First-principles data

ZrAuIn in P63mc by r²SCAN => DOS near E_F (about ±0.4 eV) 0.297 states/eV per atom
Y2Pd6B in P4/mmm, neutral Pd vacancy (13-fold site), 36-atom cell by rMS-RPBEl => DOS near E_F (about ±0.4 eV) 0.350 states/eV per atom
Cu3Au-type PtCu3, As_Cu, site fraction 1/24 by r²SCAN => DOS near E_F (about ±0.4 eV) 0.327 states/eV per atom
tetragonal Ag5Cu4 in I4/mmm, Ni_Cu (8-fold site), with 6.25% nickel by HSEsol => DOS near E_F (about ±0.4 eV) 0.256 states/eV per atom
cubic AgCu2 in Fd-3m, Au_Ag, site fraction 1/8 by LDA => DOS near E_F (about ±0.4 eV) 0.314 states/eV per atom
orthorhombic Ti5GeSi2 in Fmmm, Sn_Si, site fraction 1/8 by HSE06 => DOS near E_F (about ±0.4 eV) 0.717 states/eV per atom
tetragonal RuZn4 in I4/m, Al_Zn, site fraction 1/20 by GGA-PBEsol => DOS near E_F (about ±0.4 eV) 0.394 states/eV per atom
Nb5MoC3N3 in P3m1, neutral N vacancy (site 1 of 3), 48-atom cell by HSE06 => DOS near E_F (about ±0.4 eV) 0.303 states/eV per atom
FePt3 in P4/mmm, Ag substituting for Pt (site 1 of 2), 1 in 24 by GGA-PBEsol => DOS near E_F (about ±0.4 eV) 0.920 states/eV per atom, total magnetization of the cell 0.000 Bohr magnetons, largest single-site spin moment (m_max) 3.304 Bohr magnetons
trigonal LaPdCd in P31m, neutral V_Cd, 27 atoms per supercell by HSE06 => DOS near E_F (about ±0.4 eV) 0.604 states/eV per atom
cubic LiCu3MnSe4 in P-43m, Bi_Mn, site fraction 1/4 by r²SCAN => DOS near E_F (about ±0.4 eV) 0.463 states/eV per atom, spin polarization near E_F 56.99 %, total magnetization of the cell 8.014 Bohr magnetons, largest single-site spin moment (m_max) 3.687 Bohr magnetons
tetragonal TaCu2Zn3 in P4/mmm, neutral Cu_Ta, 24 atoms per supercell by GGA-PBEsol => DOS near E_F (about ±0.4 eV) 0.373 states/eV per atom
orthorhombic WMoRu5Co in Amm2 by HSE06 => DOS near E_F (about ±0.4 eV) 0.604 states/eV per atom
cubic MgLaCuZn in F-43m, Au_Mg, site fraction 1/8 by GGA-PBEsol => DOS near E_F (about ±0.4 eV) 0.547 states/eV per atom
rhombohedral PdAuBi6 in R-3 by HSE03 => DOS near E_F (about ±0.4 eV) 0.448 states/eV per atom
CaRuPd2Ga4 in R-3m by rev-vdW-DF2 => DOS near E_F (about ±0.4 eV) 0.412 states/eV per atom